DFT results

Within DD-PBE0, oxygen vacancy (V_O) in low-density amorphous InGaZnO4 (ρ = 5.53 g/cm³) (168-atom sample no. 2) (remark: a learned potential made the glass; not checked against measurements) is found to have a depth of the thermodynamic transition level ε(+2/0) below the CBM, using the most stable site for each charge of 0.33 eV.